CrB-type ScSi (Cmcm), at 5 GPa; DFT-HSE06; calculated band gap E_g: 0.00 eV; vs experiment: ScSi (Cmcm) at ambient pressure: band gap 0 eV (metallic, no gap)
BaIrGe (P4/nmm), -1.5% biaxial strain in the (001) plane; DFT-HSE06 (remark: without LO-TO splitting); highest-frequency Γ mode without LO–TO splitting: 253 cm⁻¹
tetragonal Ca₂CdZn₂Te₅ (I4̄m2); r2SCAN+D4 (remark: without LO-TO splitting); highest-frequency Γ mode without LO–TO splitting: 248 cm⁻¹
hexagonal CoGeN₂ (P6₃/mmc); PET-OMat-S (machine-learned potential); lowest optical-branch frequency at the BZ center (negative for an imaginary mode): 72.82 cm⁻¹
MnIrCoGe (F-43m), at 6 GPa; DFT-r2SCAN; lowest optical-branch frequency at the BZ center (negative for an imaginary mode): 191.3 cm⁻¹
WSiO4 (I41md); DFT-HSE06; calculated band gap E_g: 1.86 eV
tetragonal RaAgSF (P4/nmm); PET-MAD-S 1.6 (machine-learned potential); formation energy per atom: -2.21 eV/atom
ScNi4Cu (F-43m), at 6 GPa; DFT-HSE06; DOS near E_F (about ±0.2 eV): 0.428 states/eV per atom
rhombohedral CaPtH₂ (R3̄m); DFT-PBEsol; calculated band gap E_g: 0.71 eV
cubic BaFeO₃ (Pm3̄m), -1.5% biaxial strain parallel to (001); BEEF-vdW (remark: without LO-TO splitting); highest-frequency Γ mode without LO–TO splitting: 440 cm⁻¹
NbCoIrSi2 (I-4m2); HSE12; atomic volume: 13.6 Å³ per atom
hexagonal SrAuSn (P6₃/mmc), lattice fixed to that of BaAuSn; DFT-HSE06; calculated band gap E_g: 0.00 eV
orthorhombic MnPt₅ (Cmmm), -2% biaxial strain parallel to (010); PET-OMat-S (machine-learned potential); strain energy E_s: 8.804 meV atom⁻¹; avg. in-plane stress (+ = tension): -4.997 GPa
orthorhombic BeHF (I2₁2₁2₁); DFT-HSE06; calculated band gap E_g: 7.84 eV
rhombohedral BaPd₂Si (R3̄m); HSEsol; atomic volume: 21.9 Å³ per atom
rhombohedral caesium hexafluorobromate (R3̄m), lattice fixed to that of CsClF₆; DFT-HSE06; calculated band gap E_g: 5.22 eV